Calculated properties

diamond (carbon), O_{C}–Ge_{C} center, charge -1, spin 1/2, about C1 symmetry, nucleus: C with 4 C at 1.48 to 1.56 Å, 1.48 Å from the atom with the most spin
functional: DD-PBE0 on HSE06 geometries
isotropic ¹³C hyperfine coupling a: -23.7 MHz
axial ¹³C hyperfine coupling b (A∥ = a + 2b): 1.60 MHz
net spin on the atom (in its Voronoi cell): 0.004 electrons